Formula; Case; Functional; Remark; n-type SBH (polarization away from the interface) [eV]; Conduction-band offset from the electrode Fermi level (P toward the interface) [eV]; Depth of the valence-band maximum below the electrode Fermi level (P away from the interface) [eV]; Depth of the valence-band maximum below the electrode Fermi level (P toward the interface) [eV]
wurtzite-phase AlN(0001) layer between two platinum (111) contacts held at the same potential; 8 cation planes thick, fcc Pt strained to fit the film, abrupt single-domain model, with 2/3 N added for each outermost cation at its top interface, polarized toward the top interface; PBEsol with a finer k-mesh on r2SCAN+rVV10 geometries; "the same calculation in HSE06 missed its lab check; an electrode reconstructed"; 2.99; 2.77; 1.22; 1.44
short-circuited Au/o-HfO2/Au heterostructure (polar Pca2_1 phase, all layers (111)-oriented); 6 cation planes thick, fcc Au strained to fit the film, abrupt single-domain model, polarization counted from cubic fluorite; PBEsol on r2SCAN+rVV10 geometries; "the same calculation in HSE06 missed its lab check; the electrode is strained by up to 7.7%; an electrode reconstructed"; 2.31; 1.80; 2.05; 2.56
polar Pca2_1 Hf0.5Zr0.5O2(001) slab between the Ta faces of two TaN(111) electrodes shorted together; 8 cation planes thick, ordered alloy, rock-salt TaN strained to fit the film, abrupt single-domain model, polarization counted from cubic fluorite, with 1/2 H added for each outermost cation at its top interface, polarized toward the top interface; PBEsol on r2SCAN+rVV10 geometries; "the same calculation in HSE06 missed its lab check; an electrode reconstructed"; 0.84; 0.87; 3.23; 3.20
shorted capacitor of wurtzite Al0.67Sc0.33N (0001) on Mo(110) and under Ru(0001); 8 cation planes thick, ordered alloy with zigzag chains of the rarer cation, bcc Mo and hcp Ru strained to fit the film, abrupt single-domain model, polarized toward the top interface; TASK on r2SCAN+rVV10 geometries; the same calculation in HSE06 missed its lab check; 1.41; 2.00; 2.59; 2.00